First-principles data

r2SCAN+U run on Ba₂FePtO₆ (Fm-3m, no. 225) finished: ωp = 1.91 eV, root-mean-square Fermi velocity = 2.37 ×10⁵ m/s, ρλ = 32.9 ×10⁻¹⁶ Ω m², degree of spin polarization of the current = -100 %
r2SCAN meta-GGA run on La12YAl3 (P4/mmm) finished: bulk modulus = 35 GPa